Calculated properties

[LDA] InSiTe2S [C2], at 2 GPa: calculated band gap = 0.3 eV
[HSE] NbMoCu₂Al₄ [P4̄m2, #115]: calculated band gap = 0.0 eV